Computed values

ordinary Si–O bond in the vicinity of the interface of amorphous HfO$_{2}$ on amorphous SiO$_{2}$, 1.3 Å into the amorphous SiO2 from interface 1, total charge 0, reaction: among the atoms of Si-O + NH3, a step that breaks Hf-O, Hf-O, Si-O, Si-N and N-H and forms Si-N and O-H; HSE (remark: one path at one site in one model; a more direct path may be much lower; may include a change elsewhere in the stack; not checked against measurements); forward energy barrier: 1.49 eV; reverse barrier: 1.08 eV
amorphous In-Ga mixed oxide with a molar In-to-Ga ratio of 1:2, O atom (bonded to 3 Ga; 2.95 Å from the defect) at interstitial H (charge -1; as a hydroxyl; nearest metals Ga at 2.4 Å, Ga at 2.6 Å, In at 2.7 Å, Ga at 2.9 Å and In at 2.9 Å); LAK on r²SCAN geometries (remark: such values missed their lab check; a learned potential made the glass; metals trap two of the electrons, and in HSE06 such forms are almost never as stable as charge +1; includes a lasting rearrangement of the glass); ¹⁷O quadrupole coupling constant (C_Q): 4.89 MHz
Si(110):H (1 H per top Si), etch step (*Si)(*SiH)2Si(OH) + H2O2(g) → (*Si)(*SiH)Si(OH)2 + *SiH(OH) (H2O2 breaking the Si-Si chain bond), periodic slab with a lateral area of 1.25 nm²; r²SCAN+rVV10; ΔZPE of reaction, from isolated reactants to product: 0.10 eV
zinc-blende InP in F$\bar{4}$3m, carbon substituting for phosphorus next to cadmium substituting for indium, charge -1, spin 1/2, about C3v symmetry, nucleus: In with 1 C at 2.23 Å and 3 P at 2.59 to 2.61 Å, 2.23 Å from the atom with the most spin, mean of 3 alike; HSE (remark: the isotropic part lacks core polarization); isotropic hyperfine coupling constant a$_{iso}$ for ¹¹⁵In: -180 MHz; anisotropic ¹¹⁵In hyperfine interaction constant b (A∥ = a + 2b): -4.34 MHz
wurtzite AlN in P63mc, Zn on Al's site next to Zr on Al's site, charge -1, spin 1/2, about Cs symmetry, nucleus: N with 3 Al at 1.84 to 1.87 Å and 1 Zr at 2.13 Å, 2.13 Å from the atom with the most spin, mean of 2 alike; PBEsol on HSE06 geometries; isotropic hyperfine parameter A$_{iso}$ of ¹⁴N: -1.27 MHz; dipolar hyperfine coupling T of ¹⁴N (A∥ = A$_{iso}$ + 2T): 1.56 MHz; C$_{Q}$(¹⁴N): -0.65 MHz; local spin population from Voronoi analysis: 0.047 electrons
clean m-HfO$_{2}$(001), C atom (bonded to H, 2 C and Co; one of 5 alike) of intact adsorbed CoCp(CO)2, coverage 0.95 × 10¹⁴ cm⁻²; r²SCAN ΔSCF on r²SCAN+rVV10 geometries (remark: its lab check passed, but had no case like this; the surface is metastable, as it has a lower form; a bond of the surface opens; less sure, as electrons probably drifted into a level that the hole pulls down); BE(C 1s) relative to E$_{vac}$ of the surface prior to adsorption (single-line experimental calibration): 289.98 eV
amorphous HfO2 between W(110) electrodes with 6.2 more O per nm², O atom (bonded to 4 Hf at 2.11 to 2.32 Å; 2.5 Å from the defect's centre; 3.5 Å into the amorphous HfO2 from the electrode's outer plane) at H on O's site (1.3 Å outside the electrode's outer plane) in a stack; LAK ΔSCF on r²SCAN geometries (remark: atoms' shifts narrowly missed their lab check; one small model of the interface; the stack has a lower, rebuilt form; the shift's zero is unsure by a few tenths of an eV); O 1s core-level shift relative to the mean binding energy 3 to 5.5 Å from the metal in defect-free amorphous HfO$_{2}$: 0.04 eV
W(001)/orthorhombic Hf$_{0.5}$Zr$_{0.5}$O$_{2}$/W(001) stack, O atom (bonded to 1 Hf at 2.06 Å, 2 Zr at 2.20 to 2.21 Å and 1 La at 2.59 Å; bonded to the added La; 3.7 Å into the orthorhombic Hf0.5Zr0.5O2 from the electrode's outer plane that the polarization points towards) at La on Hf's site (2.4 Å into the orthorhombic Hf0.5Zr0.5O2 from the electrode's outer plane that the polarization points towards) in a stack; PBEsol ΔSCF on r²SCAN geometries (remark: atoms' shifts narrowly missed their lab check; one small model of the interface; the oxide's binding energies are probably too high); O 1s XPS peak position in binding energy (E$_{F}$ = 0, calibrated to one measured peak): 531.11 eV
Ga-substituted Pbca ZrO$_{2}$ (antipolar orthorhombic), Ga/(all cations) = 6.25%, compensating O vacancy site fraction = 1.56%, lattice-matched to the polar phase's (001) plane under +2% biaxial strain, own minimum-energy orientation, cation disorder from a single Zr$_{30}$Ga$_{2}$O$_{63}$ SQS; r²SCAN+rVV10 (remark: not checked against measurements); smallest of the three pseudocubic lattice parameters: 4.942 Å; length of the middle pseudocubic axis: 5.152 Å; longest edge of the pseudocubic cell: 5.366 Å
amorphous phase of In-Ga-Zn-O with 3:2:1 cation stoichiometry, 24 Ga atoms, quenched sample no. 4, free of defects; LAK on r²SCAN geometries (remark: such values missed their lab check; a learned potential made the glass); mean absolute C_Q(⁷¹Ga) (all sites): 18.0 MHz; ⁷¹Ga QCC C_Q (mean magnitude over the 14 atoms with oxygen coordination number 4): 15.3 MHz; ⁷¹Ga QCC C_Q (mean magnitude over the 10 atoms with oxygen coordination number 5): 21.9 MHz
hydroxylated α-Al$_{2}$O$_{3}$(0001) slab bearing 15.3 bridging OH per square nanometer of surface, band of the O-H stretch of OH bonded to two Al (one mode per cell) at the reacting site before the step O-SiMe3* + Al2Me6 → O-Al2Me5* + SiMe4 (earlier: SiMe3(NMe2) binds at O-H and loses NMe2 as HNMe2), lateral cell size 1.4 nm²; GGA-PBEsol (remark: such values missed their lab check in r2SCAN+rVV10); harmonic vibrational wavenumber ν̃: 3757 1/cm
NbC in Fm$\bar{3}$m, interstitial oxygen, another low-energy configuration, substitutional O on the C sublattice with the ejected C left off-lattice, O with 6 Nb and 1 C neighbors and 0.36 Å from the closest C site of the perfect crystal; r²SCAN (remark: not checked against measurements); ZPE-uncorrected site energy measured from the r2SCAN-preferred oxygen site (coordination of 6 Nb and 1 C, host carbon displaced off the lattice sites): 0.08 eV
dissociation of adsorbed Si$_{3}$H$_{8}$ into adsorbed SiH$_{3}$SiH$_{2}$ and SiH$_{3}$ on the Ni/Si-terminated NiSi(111) surface bearing 8.6 CO per nm², simulation cell of 1.16 nm² in the surface plane; RPBE//rev-vdW-DF2 (remark: not checked against measurements; the surface itself rearranges; the layer rearranges into a higher form than its reference, and a lower one may exist); energy change of the surface reaction, each species adsorbed on its own: 0.83 eV
alpha-quartz GeO2 in P3121, vacancy of Ge, net spin 1 μB at charge -1 and 0 μB at charge -2, in a metastable form at charge -1; HISS (remark: one charge is never the lowest (negative U); such values missed their lab check); vertical photoluminescence energy for electron capture at charge -1: 0.77 eV; E$_{opt}$ (vertical), electron photoionization to the conduction band from charge -2: 5.02 eV; vertical transition energy for radiative hole capture, initial charge state -2: 1.89 eV; vertical optical ionization energy, hole to the valence band, initial charge state -1: 6.14 eV
Si$_{3}$H$_{8}$* dissociation to SiH$_{3}$SiHSiH$_{3}$* + H* on the (112) face of Si-terminated tetragonal MoSi$_{2}$ carrying 2.4 (CH$_{3}$)$_{3}$CN per nm², simulation cell of 1.65 nm² in the surface plane; r²SCAN+rVV10//rev-vdW-DF2 (remark: the same calculation in rev-vdW-DF2 missed its lab check on clean surfaces' barriers; the barrier may be too low, as DFT didn't follow the whole path); E$_{a}$ from the adsorbed reactant: 0.79 eV; E$_{TS}$ − E(gas-phase reactant): 0.40 eV
Ge-Si bond oxidation in an aqueous medium with H$_{2}$O$_{2}$ as the oxidizing agent (SiGe represented by a GeH(GeH$_{3}$)(SiH$_{3}$)-SiH$_{3}$ cluster), 3 further explicit waters, etchant at 1 mol/L, a second alternative to the lowest path found, one-step oxidation; ωB97M-V/SMD//B3LYP-D4 (remark: this method missed its lab check; ωB97M-V's barriers for Ge and SiGe are far above those from measured etch rates); Gibbs free energy barrier at 25 °C (largest rise from the reactants or any preceding minimum): 138.7 kJ mol⁻¹
Ge(111):H (1 H per top Ge), etch step (*Ge)GeH2F + HF(g) → *GeH + GeH2F2(g) (HF breaking the last Ge-Ge back bond), periodic slab with a lateral area of 1.25 nm²; HSE06-D3(BJ)//r²SCAN+rVV10 with a ωB97M-V cluster correction (remark: not checked against measurements); E$_{ads}$ of the reactant (negative if bound): -0.37 eV; net energy change from isolated reactants to isolated products: 0.00 eV; ΔE (separated reactants → adsorbed products): -0.16 eV; E$_{des}$ of the gaseous product: 0.15 eV
alpha-quartz SiO$_{2}$, gallium substituting for silicon next to zirconium substituting for silicon, charge 0, spin 1/2, about C1 symmetry, nucleus: O with 1 Si at 1.61 Å and 1 Ga at 1.80 Å, 2.46 Å from the atom with the most spin; r²SCAN on HSE06 geometries (remark: HSE06, which gave the structure, may spread the hole too far; in a test radical the isotropic part was over 25% off the all-electron value); ¹⁷O hyperfine coupling (A$_{xx}$ + A$_{yy}$ + A$_{zz}$)/3: -37.6 MHz; anisotropic ¹⁷O hyperfine coupling constant b (A∥ = a + 2b): -36.0 MHz
amorphous InGaZnO$_{4}$ cooled from the melt at 3 K/ps, O atom (bonded to 3 In and 1 Ga at 1.80 to 2.52 Å), quenched sample no. 6, free of defects; LAK on r²SCAN geometries (remark: such values missed their lab check; a learned potential made the glass; the sign means little, as η is near 1); ¹⁷O quadrupole coupling constant (C_Q): -2.13 MHz
orthorhombic (Pca2_1) Hf$_{0.5}$Zr$_{0.5}$O$_{2}$(111) ferroelectric capacitor with Ru(0001) electrodes at zero bias, 6-cation-layer film, cation-ordered, strained hcp Ru electrodes matching the film, abrupt single domain, cubic fluorite taken as zero polarization, Al in place of Ru in the top electrode's first plane, the top interface at the tail of P; PBEsol on r²SCAN+rVV10 geometries (remark: the same calculation in HSE06 missed its lab check); conduction-band offset from the electrode Fermi level (P away from the interface): 0.93 eV; electron Schottky barrier height with polarization pointing toward the interface: 1.74 eV; p-type SBH (polarization away from the interface): 3.09 eV; φ$_{Bp}$ at the interface where P points from the film into the electrode: 2.28 eV
near-interfacial O_i defect in a heterostructure of a-Al$_{2}$O$_{3}$ on bixbyite In$_{2}$O$_{3}$(001), 7.5 Å into the bixbyite In2O3 from interface 1, bonded to 1 In + 2 O at charge +2, bonded to 4 In at charge -2; HSE (remark: one site in one model; this method missed its lab check; includes rebonding); vertical level above valence band of bixbyite In2O3 (charge +1 to 0): 2.69 eV; E$_{relax}$ after vertical transition (+1 → 0): 1.58 eV; vertical level above valence band of bixbyite In2O3 (charge 0 to +1): 0.35 eV; E$_{relax}$ after vertical transition (0 → +1): 0.77 eV; total mass-weighted displacement, +1/0: 3.3 amu^½ Å
amorphous In-Ga mixed oxide with a molar In-to-Ga ratio of 3:1, O atom (bonded to 4 In; 2.95 Å from the defect) at an O vacancy (charge +2; the missing O was bonded to 4 In; nearest metals In at 2.1 Å, In at 2.2 Å, In at 2.4 Å, In at 2.6 Å and In at 3.5 Å); LAK on r²SCAN geometries (remark: such values missed their lab check; a learned potential made the glass; the structure isn't a minimum in HSE06); ¹⁷O quadrupole coupling constant (C_Q): 1.37 MHz
gas-phase dissociative electron attachment e⁻ + Ge(NH2)(dmamp) → Ge(dmamp) + NH2⁻, dmamp: 1-dimethylamino-2-methyl-2-propoxo; ωB97M-V//ωB97X-D3(BJ) (remark: not checked against measurements); thermochemical reaction threshold ΔE(0 K): 2.85 eV
a free-standing (001) film of 4 cation layers cut from non-polar orthorhombic (Pbcn) Hf0.5Zr0.5O2, indexed on a 5.0 × 5.7 × 5.2 Å cell, Hf and Zr in alternate planes, bare; LDA on r²SCAN+rVV10 geometries (remark: not checked against measurements; it may have no barrier to the lower form; only metastable); E$_{surf}$ (mean of both faces): 1.8 J/m²; E$_{rel}$ (reference: bulk monoclinic P21/c): 981.0 meV per cation; magnitude of the vacuum-level offset between the two faces: 0.00 eV
amorphous phase of In-Ga-Zn-O with 3:1:2 cation stoichiometry, O atom (neighbours Ga at 1.95 Å (which has 5 O), Zn at 1.97 Å (4 O), In at 2.17 Å (6 O), In at 2.43 Å (6 O)), defect-free quenched configuration #2, spectral broadening 1 eV, measured ZnO peak used as the energy calibration standard; r²SCAN with a full core hole (remark: such values missed their lab check; a learned potential made the glass); O K-edge onset energy (σ = 0.25 Mb): 532.09 eV; center of mass of the O K-edge XAS spectrum between 528 and 548 eV: 538.27 eV; O K-edge XANES peak energy (peak 1 of 5): 533.3 eV; O K-edge NEXAFS peak energy (2nd peak out of 5): 534.7 eV; O K-edge photoabsorption peak location (no. 3 of 5): 536.9 eV; location of the 4th of 5 maxima in the O K-edge absorption cross-section: 539.9 eV
Ta(110) with a terrace F density of 3.3 per nm², etch step *TaO + *F → TaOF(g) (the Ta is an adatom, and takes F from the terrace), lateral cell area of 1.23 nm²; r²SCAN+rVV10; interatomic Ta-F distance in the activated complex (bond made by the reaction): 2.72 Å; lower bound on the barrier's imaginary frequency along the reaction coordinate at the transition state: 83 1/cm
the aqueous cleavage of the Mo-O bond of MoO2(OH)-OMoO2OH (a cluster model of MoO3) by HF2⁻, 6 further explicit waters, etchant at 1 mol/L, a path on which the metal first binds the new group; LC-ωPBE-D3(BJ)/SMD//B3LYP-D4 (remark: this method missed its lab check; the change with temperature is unreliable; the metal has fewer neighbors than in many solids, so may react far more easily than its film; the metal may hold too few waters; ωB97M-V's barriers on metals are below measured ones; forms with a further bridge, which can be much lower, were left out); log10 k (Eyring, per bond, k in s⁻¹, 80 °C, 1 M etchant): 8.6
reaction SiH3CH3* → CH3* + SiH3* on Si-terminated PtSi(011) (axes b < a < c) precovered with 15.8 Si per nm², simulation cell of 1.58 nm² in the surface plane; harmonic transition-state theory on optB88-vdW//rev-vdW-DF2 (remark: the same calculation in rev-vdW-DF2 missed its lab check on clean surfaces' barriers; the surface itself rearranges; the layer rearranges into a lower form than its reference; the search may have missed a lower arrangement of the layer); common logarithm of the rate constant of the back reaction in s⁻¹ per site, at 300 °C and unit coverages: -16.8
O$_{2}$* splitting into 2 O* on Ir(111) precovered with 2.5 Me-amd per nm², 1.61 nm² cell, Me-amd: N,N'-dimethylacetamidinate; harmonic transition-state theory on optB88-vdW//rev-vdW-DF2 (remark: the same calculation in rev-vdW-DF2 missed its lab check on clean surfaces' barriers; any barrier to entering the layer is left out); log10 of the probability of reaction per impinging gas molecule at 300 °C, provided the layer does not block it: 0.0
the product complex of the gas-phase ligand exchange ScBr3 + In(CH3)3 → Sc(CH3)Br2 + In(CH3)2Br, singlet; PW6B95-D3(BJ)//ωB97X-D3(BJ) (remark: not checked against measurements); enthalpy at 298 K with respect to the infinitely separated reactants: -132.5 kJ mol⁻¹
wurtzite GaN, lithium substituting for gallium next to interstitial beryllium, charge +1, spin 1/2, about Cs symmetry, nucleus: Ga with 4 N at 1.89 to 2.03 Å and 1 Li at 2.28 Å, 2.03 Å from the atom with the most spin; PBEsol on HSE06 geometries; ⁶⁹Ga quadrupole coupling constant: 26.8 MHz; local spin population from Voronoi analysis: 0.002 electrons
adsorbate-free GaP(110), etch step *PH + HF(g) → F (on 1 Ga) + *PH-H (HF splitting its H-F bond; once the site has reacted with 1 HF), lateral cell area of 1.25 nm²; r²SCAN+rVV10; Bader charge of the reacting Ga at the TS: 1.07 e; Bader charge of the reacting P at the TS: -0.06 e; Bader charge of the reacting F at the TS: -0.73 e; Bader charge of the reacting H at the TS: 0.48 e